{"formula": "NaCaSb", "sg": "F-43m", "xc": "PBEsol", "enthalpy of formation [eV per atom]": -0.8}
{"formula": "Mn3Al3SiGe2", "sg": "Aem2", "xc": "PBEsol", "enthalpy of formation [eV per atom]": -0.3}
{"formula": "CuPd₂Sn", "sg": "P4/mmm", "xc": "LDA", "enthalpy of formation [eV per atom]": -0.4}
{"formula": "Ti4C2AsSe", "sg": "P-6m2", "xc": "PBEsol", "enthalpy of formation [eV per atom]": -1.1}
{"formula": "Pt3BiSb2", "sg": "Cmcm", "xc": "MACE-MPA-0 (machine-learned potential)", "enthalpy of formation [eV per atom]": -0.4}
{"formula": "Y3Pd2Al", "sg": "P4/mmm", "xc": "r2SCAN+rVV10", "remark": "doubtful: it includes the strain energy of another functional's geometry", "enthalpy of formation [eV per atom]": -0.8}
{"formula": "TlSiP", "sg": "R3m", "xc": "PET-OMat-S (machine-learned potential)", "enthalpy of formation [eV per atom]": 0.2}
{"formula": "AlMoCo10", "sg": "R-3", "xc": "r2SCAN", "remark": "doubtful: it includes the strain energy of another functional's geometry", "enthalpy of formation [eV per atom]": 0.0}